Calculated properties

Al2CdS3Se in P1, neutral interstitial Al, 35 atoms/cell | DFT (PBEsol) | net spin moment of the cell 1 μB | largest spin moment on one atom 0.175 μB
Ba2UMnS5O in I4mm | HSE06 hybrid DFT | electron effective mass 1.55 electron masses
GaIrZr4 in P4/mcc, neutral Ir on the Ga site, relative to the pure elements, supercell of 24 atoms | r2SCAN+SOC | formation energy -0.4 eV
Ru2V3 in P4/mmm, (110) slab, 4.2 Å thick | HSE06 hybrid DFT (remark: doubtful: it includes the strain energy of another functional's geometry) | surface energy 2.8 J/m²
Cl6Cu2Mo, neutral missing Cu atom in a sheet, relative to the pure elements, supercell of 36 atoms | HSE06 hybrid DFT (remark: doubtful: it includes the strain energy of another functional's geometry) | formation energy 1.1 eV
Ga3In3SeTe5 in Cm, 2D sheet, 2 monolayers | r2SCAN+D4 | cleavage energy 0.2 J/m²
AlCoTi2 in R3m | DFT-LDA | magnetic moment 0.0 μB per atom
Ca2Ga4SiZn3 in C222 | r2SCAN+SOC | density of states within about 0.4 eV of the Fermi level 0.232 states/eV per atom